Calculated properties

[WC] antimony(III,V) oxide [I4₁/amd, No. 141] (remark: doubtful: it includes the strain energy of another functional's geometry): total energy with respect to the C2/c structure = 230.6 meV per atom
[DFT (PBE)] anatase titania [I4₁/amd, No. 141] (remark: doubtful: it includes the strain energy of another functional's geometry): total energy with respect to the C2/c structure = -43.84 meV per atom
[DFT (LDA)] rutile SnO2 [P42/mnm]: total energy with respect to the C2/c structure = -345.7 meV per atom
[rigid-ion Morse (force field)] ilmenite-type MgGeO3 [R-3]: total energy with respect to the C2/c structure = -33.80 meV per atom
[WC] stishovite (SiO2) [P42/mnm] (remark: doubtful: it includes the strain energy of another functional's geometry): total energy with respect to the C2/c structure = 72.27 meV per atom
[DFT (PBE)] rutile germanium oxide [P4₂/mnm, No. 136] (remark: doubtful): total energy with respect to the C2/c structure = -20.06 meV per atom
[DFT (r2SCAN)] pyrite-type NiAs2 [Pa-3] (remark: doubtful: it includes the strain energy of another functional's geometry): total energy with respect to the C2/c structure = -74.29 meV per atom
[MACE-MPA-0 (machine-learned potential)] ilmenite-type lithium tantalate: total energy with respect to the C2/c structure = -13.98 meV per atom